DFT results

[PBEsol+DMFT] Ir3FeTa2 (Cmmm, no. 65), lattice parameters set to V2FeIr3 values: maximum dynamically screened moment of a d shell in the paramagnetic state = 0.381 μ_B, largest unscreened (instantaneous) d-shell local moment = 1.788 μ_B, quasiparticle mass enhancement factor m*/mb = 1.285